DFT results

Formula  Space group  System  Theory  DOS within ~0.4 eV of E_F [states/eV per atom]  Spin polarization near the Fermi level [%]  M_tot per cell [μB]  Maximum spin magnetic moment on a single atom [μB]
trigonal WVS3Se  P3m1  point defect Se_{i}⁰, periodic cell with 36 atoms  rVV10  0.348  -19.51  4.806  0.684